compound; space group; case; theory; remark; energy to exchange two nearby atoms [eV]
rhombohedral AlBiO3; R3c; paired Al-on-Bi and Bi-on-Al antisites, charge: 0; r2SCAN; -; 4.55
orthorhombic PdNa2S2; Cmc21; paired Na-on-Pd and Pd-on-Na antisites, charge: 0; r2SCAN; -; 2.04
La3YO6; Ia-3; La and Y on each other's sites, charge: 0; r2SCAN; -; -0.10
wurtzite-stannite Cu2ZnGeS4; Pmn21; Cu and Zn on each other's sites, charge: 0; r2SCAN; -; 0.19
orthorhombic NiHfSi; Pnma; paired Ni-on-Si and Si-on-Ni antisites, charge: 0; r2SCAN; -; 2.45
monoclinic SnGeTe2; Pm; paired Ge-on-Sn and Sn-on-Ge antisites, charge: 0; r²SCAN+rVV10; -; -0.09
CaMgZnF6; P-31c; Mg and Zn on each other's sites, charge: 0; r2SCAN; -; 0.00
MnRh; Pm-3m; Mn and Rh on each other's sites, charge: 0; r2SCAN; -; 1.78
monoclinic Mo2S3; P21/m; paired Mo-on-S and S-on-Mo antisites, charge: 0; r2SCAN; -; 6.06
tetragonal Sc11Ge10; I4/mmm; paired Ge-on-Sc and Sc-on-Ge antisites, charge: 0; r2SCAN; -; 0.95
monoclinic Mo3BaO10; P21/c; paired Ba-on-Mo and Mo-on-Ba antisites, charge: 0; r2SCAN; ends as another defect, in which an exchanged atom lies far from the site that it was given; 2.50
monoclinic Ir4Si5; P21/m; paired Ir-on-Si and Si-on-Ir antisites, charge: 0; r2SCAN; -; 1.74